PET-OMat-S (machine-learned potential) gives HgZn2AgMg2 [C2/m] (+0.75% isotropic strain within the (001) plane) (remark: without LO-TO splitting) a highest zone-center phonon of 238 cm-1.

rVV10 predicts that alpha-GeS (under uniaxial strain of -1.6% in the [001] direction) (remark: without LO-TO splitting) has a highest zone-center phonon of 306 cm-1.